Formula & Space group & System & Method & Result \\
\hline
LiBa$_3$RuNb$_4$O$_{15}$ & P-1, #2 & (0 1 0) facet & r2SCAN & surface energy 0.88 J/m^2 \\
gold silicide AuSi & Cmcm, #63 & - & the learned potential PET-MAD, at its own relaxed structure and not DFT's & MLIP-relaxed volume 27.29 Å³/atom; ML-potential energy of formation for structures optimised with the same potential 0.271 eV/atom; MLIP energy above competing phases (MLIP-relaxed structures) 273 meV/atom \\
manganese aluminum germanide Mn$_2$AlGe$_2$ & Cmmm, #65 & - & r2SCAN & magnetization M 0.00 μB per atom \\
alpha′-NaV$_2$O$_5$ & - & element: Na & r2SCAN+U & average Na binding energy 3.38 eV/atom; average potential vs. Na metal for complete Na removal 3.38 V; volume change upon sodium uptake relative to the sodium-free structure 8.8 %; E$_{hull}$ of the fully Na-depleted phase (that phase excluded from the hull) 8 meV/atom; average voltage for full Na extraction 3.38 V \\
ruthenium iridium oxide Ru$_2$IrO$_5$ & Pmn2$_1$, #31 & - & r2SCAN & V/N 11.0 Å³/atom \\
Cs5Rb19Te12 & P-62m & - & PBEsol & magnetization M 0.00 μB per atom \\
zirconium molybdenum oxide ZrMo$_2$O$_7$ & P-1, #2 & - & r2SCAN+rVV10 & V/N 12.0 Å³/atom \\
sodium vanadium oxide NaV$_3$O$_5$ & Cmcm, #63 & - & r2SCAN & bulk elastic modulus 163 GPa \\
calcium manganese beryllium phosphide CaMnBeP$_2$ & P2$_1$/c, #14 & - & r2SCAN & bulk elastic modulus 73 GPa \\
ScIn3O6 & Ibca & - & r2SCAN & formation energy per atom -2.33 eV/atom \\
Co$_2$MnO$_5$(OH) & Pmn2$_1$, #31 & (0 1 1) facet & r2SCAN+rVV10 & surface energy 1.38 J/m^2 \\
zirconium vanadium oxide ZrVO$_3$ & Pnma, #62 & - & r2SCAN+U & formation energy per atom -3.07 eV/atom \\